DFT results

Task: estimate the transition-state theory on r2SCAN+rVV10 result for the reaction O-H* + SiH3(NSi2H6) → O-SiH2(NSi2H6)* + H2 (first ligand exchange) on (101) face of α-cristobalite (SiO2) bearing 4.9 single silanols (≡Si–OH) per square nanometre (periodic cell with a 1.63 nm² cross section) (remark: this method missed its lab check on barriers).
Answer: log10 of the rate of crossing the barrier in s⁻¹ (from the gas at 1 Torr, per free site, 100 °C) -12.9, log10 of the rate of crossing the barrier in s⁻¹ (from the gas at 1 Torr, per free site, 200 °C) -10.3, log10 of the rate of crossing the barrier in s⁻¹ (from the gas at 1 Torr, per free site, 300 °C) -8.5, log10 of the rate of crossing the barrier in s⁻¹ (from the gas at 1 Torr, per free site, 400 °C) -7.3, log10 of the rate constant of crossing the barrier in s⁻¹ (from the adsorbed state, 100 °C) -7.4 and log10 of the rate constant of crossing the barrier in s⁻¹ (from the adsorbed state, 200 °C) -3.5

Q: What does r2SCAN-D4//ωB97X-D3(BJ) give for the gas-phase dissociation Mg(NH2)(NEt2) → Mg(NEt2) + NH2 (remark: not checked against measurements)?
A: The bond dissociation energy at 0 K is 3.38 eV.

Q: What does GGA-PBEsol give for Sn solute substituting for Al at the 60° dislocation with Burgers vector 1/2⟨110⟩ in Al (aluminum) (Fm-3m, cubic) (b = 1/2⟨110⟩, line direction ⟨110⟩, slip plane (111), defect spacing of 8.5 Å along the line) (remark: the same calculation in r2SCAN missed its lab check)?
A: The binding energy to the dislocation (positive if they attract) is 0.41 eV.

Q: What does r2SCAN meta-GGA give for interstitial H in amorphous In-Ga-Zn oxide (In:Ga:Zn = 2:3:1) (charge -1, with H bonded to In at 1.74 Å, and 2.67 Å from the nearest O) (remark: a learned potential made the glass; this method's wavenumbers just missed their lab check)?
A: The highest harmonic wavenumber of H is 1709 cm-1 and the Bader charge of H is -0.36 e.

Q: What does r2SCAN+rVV10//rev-vdW-DF2 give for the elementary step Si3H8* → SiH3SiH2SiH2* + H* on NiSi(111) (Ni/Si termination, Si precoverage 2.6 nm⁻²) (simulation cell of 1.16 nm² in the surface plane) (remark: the same calculation in rev-vdW-DF2 missed its lab check on clean surfaces' barriers)?
A: The activation barrier from the adsorbed reactant is 0.41 eV, the reverse activation barrier from the separately adsorbed products is 1.38 eV and the energy of the transition state relative to the gas-phase reactant is -0.08 eV.

Q: What does PBEsol on rescaled r2SCAN geometries give for a freestanding 0.27 nm (110) film of Ir (iridium) (Fm-3m, cubic) (2 monolayers, 300 K, transport along [1-10]) (remark: not checked against measurements)?
A: The ballistic conductance per width is 6.56 G₀/nm, the ballistic conductance per cross-sectional area is 1.87 ×10¹⁵ S/m², the ratio to the bulk's ballistic conductance per area is 0.917 and the ratio to the bulk's conductivity (at the same constant relaxation time) is 0.812.

Task: estimate the r2SCAN + Boltzmann transport result for hcp Mg (P63/mmc).
Answer: phonon-limited resistivity at 295 K (along a) 4.29 μΩ cm, phonon-limited resistivity at 295 K (along c) 3.62 μΩ cm and phonon-limited resistivity at 295 K (averaged over directions) 4.04 μΩ cm

Task: estimate the r2SCAN with semicore states result for a Ga atom (bonded to 4 O at 1.82 to 1.94 Å) in amorphous InGaZnO4 cooled from the melt at 270 K/ps (melt-quench model no. 7, without defects) (remark: such values missed their lab check; a learned potential made the glass).
Answer: quadrupole coupling C_Q of ⁷¹Ga 19.9 MHz

Task: estimate the r2SCAN+rVV10 result for phosphorus-doped 2H-WS2 (P63/mmc) at a doping level of 3.7×10²⁰ atoms/cm³ (1% S-site substitution) (bulk layered crystal, periodic array of neutral dopants, at the undoped r2SCAN+rVV10 lattice, site symmetry 3m) (remark: not checked against measurements).
Answer: mean nearest-neighbor distance of P 2.433 Å, displacement of P from the lattice site 0.05 Å and mean nearest-neighbor distance of the replaced atom in the undoped host 2.409 Å

Q: What does GGA-PBEsol give for Si-doped rocksalt Al0.67Sc0.33N with Si on 12.5% of cation sites and charge-compensating cation vacancies on 4.17% (unstressed, disorder represented by a single Al24Sc16Si6N48 quasirandom cell) (remark: not checked against measurements)?
A: The lattice constant a is 4.196 Å.

Task: estimate the ωB97X-D3(BJ) result for the transition state of the gas-phase ligand exchange Ir(acac)(CO)2 + SiH2I2 → IrI(CO)2 + SiH2IOC(CH3)(CHC(CH3)(O)) (singlet path, step 1 of 2; acac: acetylacetonate).
Answer: magnitude of the imaginary frequency 57 cm-1 and total Hirshfeld charge on the first reactant's atoms 0.08 e

Task: estimate the HSE06 ΔSCF on r2SCAN+rVV10 geometries result for a Cl atom (in AlCl2; bonded to Al; Cl-Al 2.07 Å) of reacted AlCl3 (split into AlCl2F (with F from the slab, on F) and Cl (on Si)) on fluorine-passivated Si(100)-2×1 surface with a single F on every dimer atom (0.85 nm⁻² coverage) (remark: not checked against measurements; other products may be lower).
Answer: core-level Cl 2p3/2 binding-energy shift (relative to Cl bonded to Al in gaseous AlCl3) -1.27 eV

Task: estimate the r2SCAN meta-GGA result for an O vacancy near the interface of amorphous HfO2 on amorphous InGaZn4O7 (3.7 Å into the amorphous HfO2 from interface 1, at a site bonded to 3 Hf, Fermi level at the VBM of amorphous InGaZn4O7, against O2 molecules) (remark: one site in one model; the defect moves or rebonds away from this site; not converged with the cell's size; a lower structure may be missing; not checked against measurements).
Answer: formation energy (charge +2) -1.24 eV

Task: estimate the HSE06 hybrid DFT result for a S_{N} center in beta-silicon nitride (N site, CN = 3 (Si), d_avg = 1.74 Å, M = 0 μB (q = -1), 1 μB (q = -2), metastable at q = -1) (remark: it has rearranged away from the named sites; one charge is never the lowest (negative U)).
Answer: mass-weighted displacement ΔQ between the charge states (-1/-2) 3.76 amu^½ Å and largest displacement of an atom between the charge states (-1/-2) 0.49 Å

Task: estimate the r2SCAN + transition-state theory with a kT/h prefactor result for near-interface trivalent silicon (two Si back bonds, one O back bond), HfO2/SiO2 bilayer on Si(001) (0.5 Å into the Si from interface 4, the lower (001) face of Si against SiO2, total charge 0, reaction: Si-H + H2S → Si-SH + H2) (remark: one path at one site in one model; not checked against measurements).
Answer: log10 of the zero-point-corrected forward rate per second (at 125 °C) -5.5 and log10 of the zero-point-corrected forward rate per second (at 400 °C) 2.2

Task: estimate the LAK + defect scattering theory result for substitutional Cl (Cl_Cu) in the off-centre configuration in CuAl (C2/m, monoclinic) (Cu (2a) site, unit cell with β = 125°) (remark: not checked against measurements).
Answer: residual resistivity in the dilute limit (averaged over directions) 18.4 μΩ cm per at.%

Q: What does PBE0-D3(BJ)//ωB97X-D3(BJ) give for gas-phase negative ion formation via e⁻ + SiF2(SH) → SiF(SH) + F⁻ (remark: not checked against measurements)?
A: The thermochemical threshold energy at 0 K is 1.41 eV.

Task: estimate the harmonic transition-state theory on RPBE//rev-vdW-DF2 result for the reaction Ir(acac)3* + H* → Ir(acac)2* + Hacac* on Si-terminated IrSi(011) (axes b < a < c) (Hacac: acetylacetone (enol), acac: acetylacetonate) (remark: only an estimate, as no saddle converged).
Answer: log10 of the forward rate constant in s⁻¹ (200 °C, per site at unit coverages) -6.1, log10 of the forward rate constant in s⁻¹ (300 °C, per site at unit coverages) -2.6, log10 of the forward rate constant in s⁻¹ (400 °C, per site at unit coverages) -0.1 and log10 of the backward rate constant in s⁻¹ (300 °C, per site at unit coverages) -24.2

Q: What does ωB97M-V//PBE0-D3(BJ) give for the gas-phase reaction ZrCl3(OMe) → ZrHCl3 + HCHO (remark: not checked against measurements)?
A: The reaction enthalpy at 298 K is 289.1 kJ/mol, the Gibbs energy of reaction at 298 K and 1 bar is 244 kJ/mol, the Gibbs energy of reaction at 500 K and 1 bar is 210 kJ/mol and the Gibbs energy of reaction at 700 K and 1 bar is 177 kJ/mol.

Q: What does r2SCAN+rVV10 give for a surface Hf atom (bonded to 6 O, and to I of the adsorbate; 1.5 Å below the adsorbate-free surface's top heavy atom) beside reacted HI (split into I (on Hf) and H (on O)) on hydroxylated monoclinic HfO2(-111), with 2.3 terminal OH and 2.3 bridging OH per nm² (coverage 0.76 per nm²) (remark: other products may be lower)?
A: The shortest bond length Hf-O is 2.07 Å, the longest bond length Hf-O is 2.25 Å and the bond length Hf-I (to the adsorbate) is 2.94 Å.

Q: What does r2SCAN meta-GGA give for one fluorine atom introduced into the amorphous TiN structure (in one cell, at the highest saddle of the easiest endless path, with nearby atoms Ti 2.03, Ti 2.03, Ti 2.09, N 2.23 Å away) (remark: a learned potential made the glass; no mode is imaginary here, as the unstable one also moves the host)?
A: The vibrational frequency of F in the fixed host (lowest of three modes) is 137 cm⁻¹, the vibrational frequency of F in the fixed host (middle of three modes) is 434 cm⁻¹ and the vibrational frequency of F in the fixed host (highest of three modes) is 523 cm⁻¹.

Task: estimate the r2SCAN-D4//ωB97X-D3(BJ) result for ion-pair production in the gas phase (e + BCl2I → BClI⁺ + Cl⁻ + e) (remark: not checked against measurements).
Answer: thermochemical threshold energy at 0 K 8.45 eV

Task: estimate the HSE06 on r2SCAN+rVV10 geometries result for a Pca2_1 ZrO2 (101) slab in vacuum (8 cation layers) (polar axis: c, biaxial strain: +1.5%, adsorbates: none) (remark: not checked against measurements; includes the effect of the field from its faces' net charge; it may have no barrier to the lower form; only metastable).
Answer: excess energy per surface area (mean of both faces, relative to the equally strained crystal) 1.706 J/m² and energy relative to the bulk monoclinic (P21/c) phase without strain 590.1 meV per cation

Task: estimate the LAK + defect scattering theory result for an Al_{Os} center in Os2Al3 (I4/mmm, tetragonal) (remark: not checked against measurements; spin-orbit coupling would change it).
Answer: residual resistivity in the dilute limit (averaged over directions) 56.2 μΩ cm per at.%

Task: estimate the r2SCAN+rVV10//rev-vdW-DF2 result for Ta(NH2) adsorbed on N-terminated ε-TaN(10-11) (remark: the same calculation in rev-vdW-DF2 missed its lab check).
Answer: formation energy (against Ta(s), NH3(g) and H2(g)) -0.56 eV

Task: estimate the r2SCAN with half a core hole result for an O atom (of a hydroxyl; neighbours Zn at 2.13 Å (which has 5 O), In at 2.20 Å (6 O), In at 2.28 Å (5 O); H at 1.003 Å; 1.0 Å from the defect) at interstitial H (charge +1; as a hydroxyl; nearest metals Zn at 2.4 Å, In at 2.6 Å, Ga at 2.6 Å, In at 2.7 Å and In at 2.8 Å) in amorphous In-Ga-Zn oxide (In:Ga:Zn = 10:1:1) (1 eV broadening, energy scale calibrated to ZnO's measured peak) (remark: not checked against measurements; a learned potential made the glass).
Answer: peak cross-section of the O K-edge absorption (1st of 3 peaks) 0.90 Mb, peak cross-section of the O K-edge absorption (2nd of 3 peaks) 1.30 Mb and peak cross-section of the O K-edge absorption (3rd of 3 peaks) 1.45 Mb

Q: What does ωB97X-D3(BJ) give for the product complex of the gas-phase ligand exchange Nb((CH3)3CN)(N(CH3)2)3 + AlH3 → NbH((CH3)3CN)(N(CH3)2)2 + AlH2(N(CH3)2) (singlet)?
A: The entropy at 298 K and 1 bar relative to the separated reactants is -179.7 J/(mol K), the N-Al distance (additional bond between the two reactants) is 1.93 Å, the N-Al Mayer bond order (additional bond between the two reactants) is 0.64 and the total Hirshfeld charge on the first reactant's atoms is 0.22 e.

Q: What does RPBE give for SiC (F-43m) (in shear on (111) along [11-2], other stresses relaxed)?
A: The true shear stress (at 21% shear strain) is 21.2 GPa, the true shear stress (at 24.5% shear strain) is 23.1 GPa, the true shear stress (at 28% shear strain) is 24.6 GPa, the true shear stress (at 31.5% shear strain) is 25.8 GPa, the true shear stress (at 35% shear strain) is 26.8 GPa and the true shear stress (at 38.5% shear strain) is 27.5 GPa.

Q: What does r2SCAN meta-GGA give for a Zn atom (bonded to 3 O and 1 H; to 4 O without the defect; 1.78 Å from the defect) at an O vacancy holding one H (charge +1; as H on metal; the missing O was bonded to 2 Ga and 1 Zn; nearest metals Ga at 1.9 Å, Zn at 1.9 Å, Ga at 2.4 Å, Ga at 2.4 Å and Ga at 3.4 Å) in amorphous In-Ga-Zn-O (In:Ga:Zn = 2:1:1) (remark: such values missed their lab check; a learned potential made the glass; the sign means little, as η is near 1)?
A: The quadrupole coupling C_Q of ⁶⁷Zn is -17.1 MHz and the field-gradient asymmetry η is 0.97.

Task: estimate the harmonic transition-state theory on rev-vdW-DF2 result for the reaction Ru(EtCp)(dmpd)* → Ru(EtCp)* + dmpd* on Ru(0001) precovered with 1.3 (EtCp) per nm² (1.59 nm² cell, dmpd: 2,4-dimethylpentadienyl) (remark: this method missed its lab check on clean surfaces' barriers; only an estimate, as no saddle converged; may be too fast, as any rise to the separated fragments isn't counted).
Answer: log10 of the forward rate constant in s⁻¹ (200 °C) -9.3, log10 of the forward rate constant in s⁻¹ (300 °C) -5.2, log10 of the forward rate constant in s⁻¹ (400 °C) -2.4 and log10 of the reaction probability per collision from the gas (300 °C, if the layer doesn't block it) -12.6

Q: What does r2SCAN meta-GGA give for an O atom (of a hydroxyl; neighbours In at 2.12 Å (which has 5 O), In at 2.28 Å (6 O), In at 2.30 Å (6 O); H at 0.987 Å; 0.99 Å from the defect) at interstitial H (charge +1; as a hydroxyl; nearest metals In at 2.4 Å, Ga at 2.7 Å, In at 2.7 Å, In at 2.8 Å and In at 2.9 Å) in a-InGaO (In:Ga = 3:1) (remark: such values missed their lab check; a learned potential made the glass)?
A: The quadrupole coupling C_Q of ¹⁷O is -4.39 MHz and the field-gradient asymmetry η is 0.28.

Task: estimate the unimolecular rate theory on ωB97M(2)//PBE0-D3(BJ) result for gaseous Ta(CH3O)5 (partial pressure 10 Pa in 100 Pa of N2) (remark: the same calculation in ωB97M-V missed its lab check on main-group rates; faster routes may be missing).
Answer: log10 of the total one-step unimolecular decomposition rate in s⁻¹ (100 °C) -18.3, log10 of the total one-step unimolecular decomposition rate in s⁻¹ (200 °C) -10.1, log10 of the total one-step unimolecular decomposition rate in s⁻¹ (300 °C) -5.1, log10 of the total one-step unimolecular decomposition rate in s⁻¹ (400 °C) -2.4 and temperature at which the total one-step unimolecular decomposition rate reaches 0.01 s⁻¹ 415 °C